First-principles data

[r2SCAN meta-GGA] the Σ97 (5 5 12)[1-10] symmetric tilt grain boundary in bcc Ta (remark: not checked against measurements; may depend on the cell's size): work of separation, W_sep = 4.99 J m⁻²
[HSE06//r²SCAN+rVV10] (100)-(2×1) Si0.5Ge0.5 with a single H on each dimer atom, after trading 3.3 H per nm² for Cl, removal of one surface atom as GeCl4(g), 1.23 nm^2 surface supercell (remark: not checked against measurements; an upper bound; one random arrangement of the alloy): energy of removal at the most favourable site found, using surface ligands where any are needed = 7.61 eV